Calculated properties

monoclinic YAlSe3 (Pm) | r2SCAN+rVV10 and r2SCAN | elastic constant (C46): 3.6 GPa
orthorhombic BaSi6ON8 (Imm2) | r2SCAN | elastic constant (C11): 291 GPa | elastic constant (C12): 132 GPa | elastic constant (C13): 74.3 GPa | elastic constant (C22): 409 GPa | elastic constant (C23): 82.4 GPa | elastic constant (C33): 362 GPa
rhombohedral Bi2NiPtO6 (R3) | r2SCAN+U and HSE06 | elastic constant (C11): 229 GPa | elastic constant (C12): 146 GPa | elastic constant (C13): 83.1 GPa | elastic constant (C33): 137 GPa | elastic constant (C44): 62.0 GPa | elastic constant (C14): -4.1 GPa
monoclinic SnHPO3 (Cc) | r2SCAN+rVV10 and r2SCAN | elastic constant (C44): 20.0 GPa | elastic constant (C55): 22.5 GPa | elastic constant (C66): 22.7 GPa | elastic constant (C15): -19.5 GPa | elastic constant (C25): -5.1 GPa | elastic constant (C35): -14.2 GPa
monoclinic MgZn2Se3 (Cc) | r2SCAN | elastic constant (C11): 98.4 GPa | elastic constant (C12): 43.7 GPa | elastic constant (C13): 36.2 GPa | elastic constant (C22): 98.7 GPa | elastic constant (C23): 37.1 GPa | elastic constant (C33): 104 GPa
Sr2ZnGe2O7 (P-421m) | r2SCAN | elastic constant (C11): 140 GPa | elastic constant (C12): 71.4 GPa | elastic constant (C13): 54.2 GPa | elastic constant (C33): 142 GPa | elastic constant (C44): 32.9 GPa | elastic constant (C66): 48.4 GPa
rhombohedral CaSc2HfO6 (R3) | r2SCAN | elastic constant (C11): 302 GPa | elastic constant (C12): 145 GPa | elastic constant (C13): 99.0 GPa | elastic constant (C33): 228 GPa | elastic constant (C44): 75.9 GPa | elastic constant (C14): 10.5 GPa
Zn3GaAlSe6 (R3) | r2SCAN | elastic constant (C15): -0.1 GPa
orthorhombic CuAlTeS (I2_12_12_1) | r2SCAN | elastic constant (C11): 95.9 GPa | elastic constant (C12): 53.9 GPa | elastic constant (C13): 55.2 GPa | elastic constant (C22): 88.8 GPa | elastic constant (C23): 55.0 GPa | elastic constant (C33): 95.1 GPa
Cu2CdGeTeS3 (Cm) | r2SCAN | elastic constant (C11): 118 GPa | elastic constant (C12): 36.7 GPa | elastic constant (C13): 55.3 GPa | elastic constant (C22): 111 GPa | elastic constant (C23): 59.4 GPa | elastic constant (C33): 86.8 GPa
monoclinic ordered Sr0.75Ca0.25HfO3 (Pm) | r2SCAN | elastic constant (C46): 1.5 GPa
monoclinic Sn3GeO5 (P2_1) | r2SCAN | elastic constant (C11): 74.5 GPa | elastic constant (C12): 25.4 GPa | elastic constant (C13): 12.2 GPa | elastic constant (C22): 55.4 GPa | elastic constant (C23): 17.7 GPa | elastic constant (C33): 101 GPa
monoclinic GaWMoO6 (Pc) | r2SCAN+U and HSE06 | elastic constant (C44): 120 GPa | elastic constant (C55): 119 GPa | elastic constant (C66): 203 GPa | elastic constant (C15): -7.1 GPa | elastic constant (C25): 1.8 GPa | elastic constant (C35): -3.8 GPa
monoclinic Na2ZnSiO4 (Pc) | r2SCAN | elastic constant (C46): 0.7 GPa
orthorhombic SrTeSe2 (Pmn2_1) | r2SCAN+rVV10 and r2SCAN | elastic constant (C11): 58.0 GPa | elastic constant (C12): 15.5 GPa | elastic constant (C13): 30.9 GPa | elastic constant (C22): 36.6 GPa | elastic constant (C23): 19.7 GPa | elastic constant (C33): 39.5 GPa
hexagonal Cs2Mo3O9(TeO3) (P6_3) | r2SCAN | elastic constant (C11): 112 GPa | elastic constant (C12): 44.6 GPa | elastic constant (C13): 28.9 GPa | elastic constant (C33): 47.4 GPa | elastic constant (C44): 16.5 GPa
monoclinic Mn(IO3)2 (P2_1) | r2SCAN and HSE06 | elastic constant (C46): 0.1 GPa
monoclinic In4P6N12S (Cm) | r2SCAN | elastic constant (C44): 23.4 GPa | elastic constant (C55): 94.0 GPa | elastic constant (C66): 68.8 GPa | elastic constant (C15): -9.7 GPa | elastic constant (C25): -3.1 GPa | elastic constant (C35): -7.7 GPa
tetragonal Zn2GeSe4 (I-42m) | r2SCAN | elastic constant (C11): 60.9 GPa | elastic constant (C12): 22.3 GPa | elastic constant (C13): 35.3 GPa | elastic constant (C33): 62.8 GPa | elastic constant (C44): 36.3 GPa | elastic constant (C66): 27.2 GPa
orthorhombic ordered Hg0.5Zn0.5Se (Pmn2_1) | r2SCAN+rVV10 and r2SCAN | elastic constant (C44): 16.0 GPa | elastic constant (C55): 15.4 GPa | elastic constant (C66): 17.8 GPa
tetragonal CuInSe2 (I-42m) | r2SCAN+rVV10 and r2SCAN | elastic constant (C11): 41.7 GPa | elastic constant (C12): 33.4 GPa | elastic constant (C13): 16.0 GPa | elastic constant (C33): 36.8 GPa | elastic constant (C44): 7.6 GPa | elastic constant (C66): 36.7 GPa
kesterite Cu2ZnSnS4 | r2SCAN | elastic constant (C16): -0.2 GPa
orthorhombic Y3CoO6 (Cmc2_1) | r2SCAN+U and HSE06 | elastic constant (C44): 56.0 GPa | elastic constant (C55): 37.4 GPa | elastic constant (C66): 40.7 GPa
orthorhombic Ca3Fe2N4 (Imm2) | r2SCAN and HSE06 | elastic constant (C44): 31.8 GPa | elastic constant (C55): 20.9 GPa | elastic constant (C66): 33.8 GPa